First-principles data

a 2-atom Pd cluster on Ru(0001), with a full layer of H in fcc hollows, lowest form found, including any reaction with the surface by r2SCAN+rVV10 (remark: this method missed its lab check; it reacts with the surface, and a lower structure may well be missing) => binding energy per atom against isolated adatoms (positive if bound) 0.35 eV, binding energy per atom against free atoms (positive if bound) 3.75 eV